At the DFT-r2SCAN level, mullite-type PbAlO(BO3) shows a density of 6.32 g/cm³, an energy above competing phases of -29 meV/atom and a cohesive energy of 5.96 eV/atom.
At the DFT-r2SCAN level, Ba3HfTa4O15 (space group P4/mbm) shows a density of 8.01 g/cm³, an energy above competing phases of 16 meV/atom and a cohesive energy of 7.13 eV/atom.
According to DFT-r2SCAN, HfVF6 (space group Fm-3m) has a density of 4.25 g/cm³, an energy above competing phases of 0 meV/atom and a cohesive energy of 5.73 eV/atom.
According to DFT-r2SCAN, antifluorite Li2O has a density of 2.08 g/cm³, an energy above competing phases of -734 meV/atom and a cohesive energy of 3.98 eV/atom. Experiment gives it a density of 2 g/cm³ (293 K) and a cohesive energy of 4.04 eV per atom (cubic, atomization enthalpy at 298 K, thermochemical cycle).